Crystal & Space group & Method & Lowest optical phonon at the zone centre (negative if imaginary) [cm⁻¹] \\
\hline
PbSnSe2 & Pmm2 & DFT-r2SCAN & -62.01 \\